First-principles data

r2SCAN meta-GGA gives Sc5RuPt4 (P4/mmm) a nearest neighbours (Sc–Ru) of 2.77 Å and a nearest neighbours (Sc–Pt) of 2.82 Å.